formula  space group  system  method  WF [eV]
AlIn2  Fddd  (010) facet, 4.8 Å film  HSE06  4.24